Computed values

Within r2SCAN+rVV10, an isolated Cu adatom on Cu(100) with 0.25 ML of Al substituted into the surface layer (remark: the added element's arrangement is assumed) is found to have a distance to the closest Cu atom at the transition state for the easiest surface hop of 2.28 Å, an adatom height at the transition state of the easiest hop, relative to the clean surface's outermost atom of 1.82 Å, an atoms-in-molecules (AIM) charge at the saddle point of the minimum-barrier hop of -0.35 e and an abs(ms) of the adatom from Hirshfeld partitioning, saddle point of the lowest-barrier hop of 0.00 Bohr magnetons.